{"compound": "Ti3Se2Te4", "space_group": "P-6m2, hexagonal", "method": "r2SCAN+rVV10", "cell volume per atom [Å³ per atom]": 26.8}
{"compound": "Al3Mo5", "space_group": "Imm2", "method": "EAM (force field)", "remark": "doubtful: it relaxed to a cell whose proportions differ from the given one's by over 8%; without LO-TO splitting", "maximum zone-center phonon frequency (no LO-TO splitting) [cm^-1]": 306}
{"compound": "In3GaAl2As6", "space_group": "Cm, monoclinic", "system": "+2.4% biaxial strain in the (001) plane", "method": "vdW-DF-cx", "median of the optical transition energies [eV]": 3.085, "strain-induced change in total energy [meV/atom]": 9.042, "average in-plane stress (tensile positive) [GPa]": 2.319}
{"compound": "Ta3Mn2Ni", "space_group": "Cmmm, orthorhombic", "method": "PBEsol", "cell volume per atom [Å³ per atom]": 13.9}
{"compound": "LiZr2Mo", "space_group": "P4/mmm, tetragonal", "method": "WC", "density of states N(E) averaged over approximately E_F ± 0.2 eV [states/eV per atom]": 1.166, "mean Fermi velocity ⟨v_F⟩ [10⁵ m/s]": 2.738}
{"compound": "KNiO6I", "space_group": "P312, trigonal", "system": "+2.4% uniaxial strain along [0001]", "method": "SCAN", "remark": "doubtful", "electron effective mass [m_e]": 4.03}
{"compound": "Cr2FeN", "space_group": "P63/mmc", "method": "PBEsol", "remark": "without LO-TO splitting", "maximum zone-center phonon frequency (no LO-TO splitting) [cm^-1]": 661}
{"compound": "CrMn3", "space_group": "Pm-3m", "method": "MACE-MPA-0 (machine-learned potential)", "remark": "without LO-TO splitting", "maximum zone-center phonon frequency (no LO-TO splitting) [cm^-1]": 138}